Calculated properties

Within HSE06, a defect pair of an oxygen vacancy and magnesium on the zirconium site (V_{O}–Mg_{Zr}) in monoclinic ZrO2 (#14) (charge +1, spin 1/2, on the O site with 3 Zr at a mean 2.09 Å, about C1 symmetry, nucleus: Zr with 7 O at 2.04 to 2.28 Å, 4.64 Å from the atom with the most spin) (remark: this charge is never the stable one; the isotropic part is numerically unsure by about 3 MHz; the isotropic part lacks core polarization) is found to have an isotropic ⁹¹Zr hyperfine coupling a of -2.79 MHz.